DFT results

Crystal, Case, Theory, Remark, Isotropic ²⁷Al HFCC [MHz], ²⁷Al dipolar hyperfine coupling b (A∥ = a_iso + 2b) [MHz]
theta-Al₂O₃, "N_O, charge 0, spin 1/2, on the O site with 3 Al at a mean 1.79 Å, about Cs symmetry, nucleus: Al with 3 O at 1.75 to 1.79 Å and 1 N at 1.82 Å, 1.82 Å from the atom with the most spin, mean of 2 alike", DD-PBE0 on HSE06 geometries, the isotropic part lacks core polarization, -35.8, -0.83